Simulation summary

[PBE0-D3(BJ)] gas-phase reaction VCl3(NH2) → VCl3 + NH2: length of the V-N bond to the dissociating ligand before dissociation = 1.788 Å, Σ(Wiberg-Mayer bond orders) to the leaving ligand = 1.27, relaxed force constant of the cleaved bond, before cleavage = 418 N/m, q_Bader(LG), reactant (LG = leaving group) = -0.32 e, vertical bond dissociation energy, electronic energy only = 316 kJ/mol